compound  space group  system  theory  result
monoclinic AgBi₂S₃Cl  P2₁/m, No. 11  (010) facet, 6.0 Å thick  PBEsol  calculated energy band gap 0.97 eV
rhombohedral Hf₄Zr₃C₇  R3m, No. 160  neutral vacant C site (Va_C) (site 1 of 7), 42-site supercell, all Δμ = 0 relative to the elemental phases  PET-MAD-S 1.6 (machine-learned potential)  energy of formation 1.24 eV
FeGa3  P42/mnm  Rh substituting for Ga (2-fold site), 1 in 24  SevenNet-l3i5 (machine-learned potential)  ΔE_sub -0.24 eV
monoclinic La₃Pt₂Cu₄  C2/m, No. 12  (110) facet, 7.9 Å thick  WC  surface energy per unit area 1.47 J m-2